Calculated properties

With r2SCAN with HSE06 band edges + a polaron self-interaction correction, we obtain for a substitutional potassium impurity at the zirconium site in monoclinic ZrO2 (remark: a charge may not be stable) a ZPL (e⁻ capture at q = -2) of 3.49 eV, a Franck–Condon shift for electron capture at charge -2 of 1.30 eV, an average vibrational quantum for electron capture by a centre of charge -2 of 64 meV, a lower bound on the Huang–Rhys factor S for electron capture in charge state -2 of 20.3, a classical ΔEb for nonradiative electron capture at charge -2 of 0.93 eV and a 300 K emission peak width (FWHM) for capture of a CBM electron by the -2 charge state of 0.74 eV.